Calculated properties

Formula  Symmetry  Functional  Remark  Formation enthalpy [eV per atom]
AlInGa4P4Sb2  C2  vdW-DF3-opt1  -  -0.25
ordered Hg0.2Zn0.8Se0.2Te0.8  Cm  vdW-DF3-opt2  doubtful: it includes the strain energy of another functional's geometry  -0.37
TiGaN2  R3m  rev-vdW-DF2  doubtful: it includes the strain energy of another functional's geometry  -1.04
TaTiV2N4  Pmm2  DFT (r2SCAN)  -  -1.38
SnGe3  Imm2  vdW-DF3-opt1  -  0.07
MgSnZn2O4  Pmm2  rVV10  -  -1.76
La2RhAu  R3m  MS-PBEl  -  -0.72
YScC  P2/m  SCAN  doubtful: it includes the strain energy of another functional's geometry  -0.51